Calculated properties

CsKEu2Sb2 (space group P4mm); r2SCAN+rVV10; electron effective mass: 0.76 m_e
OsNaO4 (space group No. 88); r²SCAN; electron effective mass: 3.90 m_e